Simulation summary

| Formula | Symmetry | Functional | Remark | Result | experimental value |
|---|---|---|---|---|---|
| MnGa2O4 | P4122 | r2SCAN+U | - | maximum local moment m_max 4.17 μB; μ0M 0.00 T; energy of the lowest non-ferromagnetic order relative to the ferromagnetic state -46 meV per magnetic atom | MnGa2O4 (spinel, Fd-3m): ordered moment 3.6 μB (for Mn, Mn2+ on tetrahedral A sites, neutron diffraction) |
| Li6Co7 | No. 175 | r2SCAN | - | maximum local moment m_max 1.98 μB; μ0M 0.88 T; abs(P(EF)) 39 %; energy of the lowest non-ferromagnetic order relative to the ferromagnetic state 10 meV per magnetic atom | - |
| Ag2Ru2O7 | No. 227 | r2SCAN | - | maximum local moment m_max 1.16 μB; μ0M 0.15 T; abs(P(EF)) 12 %; energy of the lowest non-ferromagnetic order relative to the ferromagnetic state -24 meV per magnetic atom | - |
| NiMo6Te8 | No. 2 | r2SCAN | - | maximum local moment m_max 0.87 μB; μ0M 0.00 T; abs(P(EF)) 0.00 % | - |
| Zr3Ni12In | P-4m2 | r2SCAN | the magnetic order is undecided | maximum local moment m_max 0.11 μB; μ0M 0.04 T; abs(P(EF)) 9 %; energy of the lowest non-ferromagnetic order relative to the ferromagnetic state 0.0 meV per magnetic atom | - |
| NaCrF6 | No. 148 | r2SCAN+U | the magnetic order is undecided | maximum local moment m_max 0.86 μB; μ0M 0.11 T; energy of the lowest non-ferromagnetic order relative to the ferromagnetic state 0.0 meV per magnetic atom | - |
| Rb2NaGdH6 | No. 225 | r2SCAN+rVV10 | the magnetic order is undecided | maximum local moment m_max 6.83 μB; μ0M 0.00 T; energy of the lowest non-ferromagnetic order relative to the ferromagnetic state 0.0 meV per magnetic atom | - |
| Y3Zr2Pt3 | No. 193 | r2SCAN | the magnetic order is undecided | maximum local moment m_max 0.07 μB; μ0M 0.07 T; abs(P(EF)) 5 %; energy of the lowest non-ferromagnetic order relative to the ferromagnetic state 1 meV per magnetic atom | - |
| GdY6ScSi8O28 | No. 1 | r2SCAN | the magnetic order is undecided | maximum local moment m_max 6.85 μB; μ0M 0.15 T; energy of the lowest non-ferromagnetic order relative to the ferromagnetic state 0.0 meV per magnetic atom | - |
| La2Si | No. 140 | r2SCAN | - | maximum local moment m_max 0.22 μB; μ0M 0.00 T; abs(P(EF)) 0.00 %; energy of the lowest non-ferromagnetic order relative to the ferromagnetic state -25 meV per magnetic atom | - |
| Ni3IrO8 | No. 10 | r2SCAN | - | maximum local moment m_max 0.81 μB; μ0M 0.23 T; abs(P(EF)) 48 %; energy of the lowest non-ferromagnetic order relative to the ferromagnetic state 21 meV per magnetic atom | - |
| MgMn4Sc3Ti4O16 | No. 10 | r2SCAN | - | maximum local moment m_max 3.96 μB; μ0M 0.00 T; abs(P(EF)) 0.00 %; energy of the lowest non-ferromagnetic order relative to the ferromagnetic state -33.9 meV per magnetic atom | - |